Calculated properties

formula, symmetry, case, method, closest Ar···Ar contact [Å], minimum interatomic distance r_min for Ar-Mo pairs [Å], closest Mo···Mo contact [Å]
Mo, Im-3m, "random substitution of molybdenum by argon, 3.0 for every 100 atomic sites of the perfect crystal", GGA-PBEsol, 2.57, 2.53, 2.56